Calculated properties

the elementary step CH3CH(CH3)OH(ad) → CH3CH(CH2)OH(ad) + H(ad) on acac-modified Mo(110) (ligand density 2.3 nm⁻²) (1.75 nm² cell, acac: acetylacetonate) was studied in optB88-vdW//rev-vdW-DF2 (remark: the same calculation in rev-vdW-DF2 missed its lab check on clean surfaces' barriers; the layer has a lower arrangement that the search missed), where its activation barrier relative to the adsorbed reactant equals 1.02 eV.
Within PBEsol + Landauer transport, Cu substituting for Ni at the Σ5 (210)[001] symmetric tilt grain boundary in CsCl-type NiAl (1.36 solute atoms per nm²) (remark: the same calculation in r2SCAN missed its lab check on pure metals' clean boundaries; may not be converged) is found to have a RA_doped − RA_clean of 0.024 fΩ m², an ASR (area-specific resistance) of 0.806 fΩ m², a mean probability of electron backscattering at the interface of 45.2 % and a Landauer G/A of 0.5602 ×10¹⁵ S/m².